Relaxed structures from a DFT study of the aqueous cleavage of the Si-Si bond of SiH(SiH3)2-SiH3 (a cluster model of silicon) by F⁻; no further explicit waters

They can include metastable forms and fragments. Learned potentials proposed many of the starting structures.

The products' complex (1 F, 10 H and 4 Si atoms, charge -1, singlet), relaxed in B3LYP-D4 in a continuum of water:
15
pbc="F F F"
Si -1.314 -0.02 -1.677
Si 0.087 1.304 -0.339
Si 2.031 0.256 0.452
Si -1.285 -1.173 2.02
F 0.657 2.491 -1.378
H -0.718 -1.367 -1.867
H -1.481 0.596 -3.026
H -2.667 -0.169 -1.081
H -0.627 2.122 0.672
H 2.048 -1.176 0.059
H 2.149 0.357 1.93
H 3.24 0.903 -0.138
H -0.67 -0.155 1.014
H 0.083 -1.738 2.423
H -1.534 -2.23 0.937

An intermediate (1 F, 10 H and 4 Si atoms, charge -1, singlet), relaxed in B3LYP-D4 in a continuum of water:
15
pbc="F F F"
Si 0.266 2.152 0.155
Si -0.768 0.204 -0.631
Si 1.523 -0.87 -0.678
Si -1.367 -1.365 1
F -2.403 0.933 -0.757
H 1.286 2.654 -0.813
H -0.628 3.313 0.454
H 1.001 1.849 1.417
H -0.813 -0.124 -2.09
H 2.459 -0.211 -1.659
H 1.495 -2.295 -1.168
H 2.365 -0.965 0.568
H -2.752 -1.264 1.553
H -0.438 -1.251 2.162
H -1.227 -2.76 0.487
